Computed values

an antiparallel bilayer of H-WTe2 on SnS2 in AbC CbC stacking (sites lettered from the bottom, anions in capitals, strained to a common lattice) was studied in LDA (remark: not checked against measurements; rough, as the gap is nearly or fully closed), where its energy relative to AbC AcA stacking equals 98.71 meV per unit cell, its interlayer spacing d (between the facing atomic planes) equals 3.823 Å and its change in electrostatic potential from the bottom vacuum to the top vacuum equals 287.5 mV.